Calculated properties

When the gas-phase dissociative ionization e⁻ + Si(CH2tBu)F3 → SiF3⁺ + CH2tBu + 2 e⁻ is calculated with PBE0-D3(BJ)//ωB97X-D3(BJ) (remark: not checked against measurements), the 0 K thermochemical threshold energy is 13.31 eV.
When the removal of one surface atom as H2O(g) on rearranged bare (010)-oriented beta-Ga2O3 surface that has adsorbed 15.3 × 10¹⁴ HCl molecules/cm² (1.37 nm² cell) is calculated with rev-vdW-DF2//r2SCAN+rVV10 (remark: not checked against measurements; a rebuilt layer, which a real surface needn't reach; an upper bound), the removal energy at the easiest site found, with any ligands taken from the surface is 0.95 eV.
When the reaction Hf(NEtMe)4 → C12H31HfN4* + H* (by C-H scission, with the H going to the surface's N; Hf(NEtMe)4 = tetrakis(ethylmethylamido)hafnium) on TiN (100), bare (1.16 nm² cell, gas at 10 Pa) is calculated with transition-state theory on optB88-vdW//r2SCAN+rVV10 (remark: r2SCAN+rVV10 missed its lab check on sticking probabilities; crowded by its periodic images; with estimated vibrations), the log10 of the forward rate constant from the adsorbed state (s⁻¹) at 250 °C is 1.3.
We ran HSE06 hybrid DFT on interstitial O in amorphous In-Ga-Zn-O with an In:Ga:Zn atomic ratio of 3:1:1 (at a site where it rests at charge 0 as a peroxide ion, with O bonded to In at 2.11 Å, In at 2.11 Å, and O bonded to Zn at 2.06 Å, In at 2.15 Å) (remark: a learned potential made the glass; not checked against measurements, and a related check on crystals missed; a single hole may be bound too weakly; one site in one model; a lower form of another sort isn't counted) and found that its (0/−1) level's depth below the conduction band minimum is 0.09 eV, its (−1/−2) level's depth below the conduction band minimum is 1.51 eV, its acceptor ionization energy (0/−1) is 2.12 eV and its (−1/−2) level relative to the valence band maximum is 0.71 eV.
We ran optB88-vdW//rev-vdW-DF2 on CH3CH(O)CH2NCH2 adsorbed on δ-Ni2Si(100) (b < a < c setting) with Ni termination (remark: the same calculation in rev-vdW-DF2 missed its lab check) and found that its E_form using CH4, NH3, H2O and H2 gases as references is 2.76 eV.
When oxygen ingress at the θ-CuAl2(001) surface with Al termination (1.4 O atoms/nm², from its most stable site up to 2.15 Å deep to that 2.15 to 5 Å deep) is calculated with r2SCAN+rVV10 on rescaled rev-vdW-DF2 geometries (remark: not checked against measurements), the effective barrier for the overall process, ZPE not included is 1.28 eV.
When gaseous SO2F2⁺ (doublet, cation of: sulfuryl fluoride) is calculated with ωB97X-D3(BJ), the highest oxygen atomic spin population (Hirshfeld) is 0.61 and the integrated spin density on each F atom (Hirshfeld partitioning) is 0.01.
When regular O atom near the a-HfO2/a-In2O3 interface (4.2 Å into the amorphous In2O3 from interface 2, total charge +1, reaction: O-H → H on another O, sought towards the channel's middle) is calculated with r2SCAN meta-GGA (remark: one path at one site in one model; an end point may not be fully relaxed; may include a change elsewhere in the stack; the path dips below its end; the reactants have a lower arrangement; not checked against measurements), the reaction energy is -0.09 eV.
We ran DD-PBE0 on oxygen vacancy in amorphous In–Ga–Zn–O (In:Ga:Zn = 3:1:2) (168-atom sample no. 5) (remark: a learned potential made the glass; not checked against measurements) and found that its energy separation EC − ET for the +2/0 transition between the lowest-energy sites of the two charge states is 0.08 eV.
When polar orthorhombic (Pca21) ZrO2 with La on 6.25% of the cation sites and compensating vacancies on 1.56% of the O sites ((001) film at -2% biaxial strain, one quasi-random Zr30La2O63 cell) is calculated with r2SCAN+rVV10, the calculated density is 6.201 g/cm3 and the effective IR-active phonon frequency is 297 cm-1.
When the Mo(CH2CHCH2)(CO)* fragmentation step giving Mo(CH2CHCH2)* + CO* on an Mo(110) slab is calculated with rev-vdW-DF2, the dTS(Mo-C), breaking bond is 2.81 angstrom, the absolute value of the transition-state imaginary frequency, frozen slab is 44 cm-1, the transition-state net Bader charge of the adsorbate is -1.42 e and the ΔE_ZPE‡ for the forward reaction is -0.01 eV.
When gaseous NiF(acac) (name: (acetylacetonato)fluoronickel) is calculated with ωB97M-V//ωB97X-D3(BJ), the Ni 3d character of the excess-electron orbital in the relaxed anion is 80 %, the Ni 4s character of the excess-electron orbital in the relaxed anion is 17 % and the excess-electron orbital RMS radius (optimised anion) is 1.1 angstrom.
We ran PBE0-D3(BJ) on r2SCAN+rVV10 geometries on the reaction Si-C + H2O → Si-OH + H-C of one molecule with one Si-C bond in Si32C16O48H32 supercell representing OSG (SiCOH) with one CH2 bridge per three oxygen bridges (at one 1.86 Å bond picked for a low transition state, with the attacked Si bonded to 3 O and 1 C, and the leaving C to 2 H and 2 Si at angles of 110°, 110° and 112° to the bond) (remark: the same calculation in r2SCAN+rVV10 missed its lab check on reaction energies; the glass is a bond-switching model) and found that its ΔEr with respect to the isolated gas molecule and the empty glass host (exothermic if < 0) is -0.81 eV.
When polar orthorhombic Pca2₁ ZrO2 with La on an Zr site paired with a vacant O site at the 180° domain wall on (100) (with the tetragonal pattern kept and the polar layers in register, charge +1, defect at (0, 0, 0) and (0.25, -0.25, 0.25) of the non-polar parent's cell, 3-fold O site, one defect per 51 Å² of wall, wall moving with oxygen staying in its cation tetrahedron) is calculated with PBEsol on r2SCAN+rVV10 geometries (remark: not checked against measurements; depends on the cell's width), the energy barrier for moving the defect-free domain wall over the same wall area is 0.198 eV.
When the reaction Mo(cht)(CO)3 → Mo(cht)(CO)2* + CO (Mo(cht)(CO)3 = tricarbonyl(cycloheptatriene)molybdenum) at a full inhibitor layer of acetic acid (bound by AcOH + OH* → C2H3O2* + H2O; 5.4 per nm²) on non-crystalline Al2O3 with 7.2 surface OH groups per square nanometer (1.11 nm² cell) is calculated with r2SCAN+rVV10 (remark: not checked against measurements; a surface atom is drawn up, over an unknown barrier; from a constrained structure, not a true saddle; one patch of a glass that a learned potential made; the reference layer relaxed to a lower form; the slab has a lower form), the ΔETS (vs. separated reactants) is 2.98 eV, the ETS − EIS, with the adsorbed state as initial state (IS) is 3.71 eV and the ΔETS = ETS(with inhibitor) − ETS(without inhibitor), best site on each surface is 2.78 eV.
When antipolar orthorhombic (Pbca) HfO2 with Al on 12.5% of the cation sites and compensating vacancies on 3.12% of the O sites, with the dopants clustered on neighbouring sites (stress-free, Hf28Al4O62 cell) is calculated with r2SCAN+rVV10, the Al effective coordination number is 5.2, the mean Al bond length is 1.923 angstrom, the Hf effective coordination number is 6.7, the mean Hf bond length is 2.125 angstrom, the O effective coordination number is 3.3 and the mean O bond length is 2.094 angstrom.